Simulation summary

PET-OMat-S (machine-learned potential) predicts that tetragonal TiPd₅Si [#123] has a stiffness matrix element C44 of 80.50 GPa, a Poisson's ratio ν_H in the Hill approximation of 0.315, a polycrystalline longitudinal elastic wave velocity v_l of 5.312 km/s, a polycrystalline transverse sound velocity of 2.760 km/s and a Debye temperature from elastic constants of 370.8 K.
HSE06 gives rhombohedral SbCr₂AlO₆ [#146] a stiffness matrix element C44 of 100.5 GPa, a max. atomic spin moment m_s of 2.623 μ_B, a Poisson's ratio ν_H in the Hill approximation of 0.310, a polycrystalline longitudinal elastic wave velocity v_l of 7.604 km/s, a polycrystalline transverse sound velocity of 3.990 km/s and a Debye temperature from elastic constants of 607.4 K.
SevenNet-l3i5+D3(BJ) (machine-learned potential) predicts that Cd5Be2Se2Te5 [R3m] has a stiffness matrix element C44 of 11.59 GPa, a Poisson's ratio ν_H in the Hill approximation of 0.409, a polycrystalline longitudinal elastic wave velocity v_l of 3.154 km/s, a polycrystalline transverse sound velocity of 1.238 km/s and a Debye temperature from elastic constants of 135.7 K.
PET-OMat-S (machine-learned potential) gives trigonal MgY₂S₃ [#164] a stiffness matrix element C44 of 56.69 GPa, a Poisson's ratio ν_H in the Hill approximation of 0.279, a polycrystalline longitudinal elastic wave velocity v_l of 5.772 km/s, a polycrystalline transverse sound velocity of 3.196 km/s and a Debye temperature from elastic constants of 389.2 K.
PET-OMat-S (machine-learned potential) gives Cd3Hg2STe4 [R3m] a stiffness matrix element C44 of 12.24 GPa, a Poisson's ratio ν_H in the Hill approximation of 0.330, a polycrystalline longitudinal elastic wave velocity v_l of 2.976 km/s, a polycrystalline transverse sound velocity of 1.498 km/s and a Debye temperature from elastic constants of 153.7 K.
PET-OMat-S (machine-learned potential) gives TiV2Cu [P4mm] a stiffness matrix element C44 of 39.15 GPa, a Poisson's ratio ν_H in the Hill approximation of 0.364, a polycrystalline longitudinal elastic wave velocity v_l of 5.487 km/s, a polycrystalline transverse sound velocity of 2.540 km/s and a Debye temperature from elastic constants of 353.5 K.
PET-OMat-S (machine-learned potential) gives tetragonal BaRu₂SiP [#107] a stiffness matrix element C44 of 39.47 GPa, a Poisson's ratio ν_H in the Hill approximation of 0.233, a polycrystalline longitudinal elastic wave velocity v_l of 4.660 km/s, a polycrystalline transverse sound velocity of 2.750 km/s and a Debye temperature from elastic constants of 330.8 K.
PET-OMAD-S (machine-learned potential) gives tetragonal ScSbTe [#129] a stiffness matrix element C44 of 26.46 GPa, a Poisson's ratio ν_H in the Hill approximation of 0.293, a polycrystalline longitudinal elastic wave velocity v_l of 4.026 km/s, a polycrystalline transverse sound velocity of 2.180 km/s and a Debye temperature from elastic constants of 249.2 K.
MACE-MPA-0 (machine-learned potential) predicts that trigonal PdPtMnTe₆ [#149] has a stiffness matrix element C44 of 12.32 GPa, a Poisson's ratio ν_H in the Hill approximation of 0.326, a polycrystalline longitudinal elastic wave velocity v_l of 2.800 km/s, a polycrystalline transverse sound velocity of 1.422 km/s and a Debye temperature from elastic constants of 159.6 K.
EAM (force field) gives tetragonal Pd₉Ni₂Au [#123] a stiffness matrix element C44 of 70.37 GPa, a Poisson's ratio ν_H in the Hill approximation of 0.379, a polycrystalline longitudinal elastic wave velocity v_l of 4.506 km/s, a polycrystalline transverse sound velocity of 1.989 km/s and a Debye temperature from elastic constants of 274.5 K.
SevenNet-0 (machine-learned potential) predicts that rhombohedral FeCr₂SnO₆ [#146] has a stiffness matrix element C44 of 57.48 GPa, a Poisson's ratio ν_H in the Hill approximation of 0.357, a polycrystalline longitudinal elastic wave velocity v_l of 6.654 km/s, a polycrystalline transverse sound velocity of 3.141 km/s and a Debye temperature from elastic constants of 470.1 K.
PET-OMAD-S (machine-learned potential) gives hexagonal HfRuGe [#187] a stiffness matrix element C44 of 51.86 GPa, a Poisson's ratio ν_H in the Hill approximation of 0.345, a polycrystalline longitudinal elastic wave velocity v_l of 4.663 km/s, a polycrystalline transverse sound velocity of 2.267 km/s and a Debye temperature from elastic constants of 299.9 K.
EAM (force field) gives ZrPt5Ag2 [I4/mmm] a stiffness matrix element C44 of 41.45 GPa, a Poisson's ratio ν_H in the Hill approximation of 0.415, a polycrystalline longitudinal elastic wave velocity v_l of 3.460 km/s, a polycrystalline transverse sound velocity of 1.321 km/s and a Debye temperature from elastic constants of 176.0 K.
MACE-MPA-0 (machine-learned potential) gives trigonal Rh₃NiGa₂ [#164] a stiffness matrix element C44 of 55.05 GPa, a Poisson's ratio ν_H in the Hill approximation of 0.369, a polycrystalline longitudinal elastic wave velocity v_l of 5.152 km/s, a polycrystalline transverse sound velocity of 2.349 km/s and a Debye temperature from elastic constants of 330.9 K.
SevenNet-l3i5 (machine-learned potential) predicts that hexagonal Zr₃ReAl₃Si₂ [#189] has a stiffness matrix element C44 of 55.14 GPa, a Poisson's ratio ν_H in the Hill approximation of 0.359, a polycrystalline longitudinal elastic wave velocity v_l of 5.511 km/s, a polycrystalline transverse sound velocity of 2.587 km/s and a Debye temperature from elastic constants of 334.3 K.
Stillinger-Weber (force field) predicts that rhombohedral ordered Zn₀.₅Hg₀.₅S₀.₂₅Se₀.₇₅ [#160] has a stiffness matrix element C44 of 23.11 GPa, a Poisson's ratio ν_H in the Hill approximation of 0.329, a polycrystalline longitudinal elastic wave velocity v_l of 3.827 km/s, a polycrystalline transverse sound velocity of 1.933 km/s and a Debye temperature from elastic constants of 222.0 K.
PET-MAD-S 1.6+D3(BJ) (machine-learned potential) predicts that trigonal Fr₂HfH₆ [#164] has a stiffness matrix element C44 of 8.70 GPa, a Poisson's ratio ν_H in the Hill approximation of 0.294, a polycrystalline longitudinal elastic wave velocity v_l of 1.994 km/s, a polycrystalline transverse sound velocity of 1.077 km/s and a Debye temperature from elastic constants of 129.4 K.
MACE-MPA-0 (machine-learned potential) gives rhombohedral Sc₂Fe₁₇ [#166] a stiffness matrix element C44 of 66.96 GPa, a Poisson's ratio ν_H in the Hill approximation of 0.224, a polycrystalline longitudinal elastic wave velocity v_l of 5.270 km/s, a polycrystalline transverse sound velocity of 3.145 km/s and a Debye temperature from elastic constants of 441.1 K.
SevenNet-0 (machine-learned potential) predicts that rhombohedral KB₂AsO₆ [#148] (on the lattice of KB2SbO6) has a stiffness matrix element C44 of 13.35 GPa and a Poisson's ratio ν_H in the Hill approximation of 0.176.
PET-OMat-S (machine-learned potential) gives tetragonal SrMgCdSi₂ [#131] a stiffness matrix element C44 of 32.01 GPa, a Poisson's ratio ν_H in the Hill approximation of 0.257, a polycrystalline longitudinal elastic wave velocity v_l of 4.732 km/s, a polycrystalline transverse sound velocity of 2.708 km/s and a Debye temperature from elastic constants of 316.3 K.
PET-OMat-S (machine-learned potential) predicts that tetragonal MnPt₃Ni₄ [#123] (remark: not the ground state) has a stiffness matrix element C44 of 104.2 GPa, a Poisson's ratio ν_H in the Hill approximation of 0.322, a polycrystalline longitudinal elastic wave velocity v_l of 4.593 km/s, a polycrystalline transverse sound velocity of 2.353 km/s and a Debye temperature from elastic constants of 333.4 K.
MACE-MPA-0 (machine-learned potential) gives Pd4Ag3Al [I4/mmm] a stiffness matrix element C44 of 66.08 GPa, a Poisson's ratio ν_H in the Hill approximation of 0.358, a polycrystalline longitudinal elastic wave velocity v_l of 4.164 km/s, a polycrystalline transverse sound velocity of 1.956 km/s and a Debye temperature from elastic constants of 259.4 K.
PET-OMat-S (machine-learned potential) gives rhombohedral HgZn₆Se₇ [#160] a stiffness matrix element C44 of 21.81 GPa, a Poisson's ratio ν_H in the Hill approximation of 0.300, a polycrystalline longitudinal elastic wave velocity v_l of 3.939 km/s, a polycrystalline transverse sound velocity of 2.104 km/s and a Debye temperature from elastic constants of 240.7 K.
PET-OMAD-S (machine-learned potential) predicts that tetragonal Ag₄Cu₃Al [#139] (on the lattice of Pt4Cu3Al) has a stiffness matrix element C44 of 96.85 GPa, a Poisson's ratio ν_H in the Hill approximation of 0.398, a polycrystalline longitudinal elastic wave velocity v_l of 4.854 km/s, a polycrystalline transverse sound velocity of 1.995 km/s and a Debye temperature from elastic constants of 283.1 K.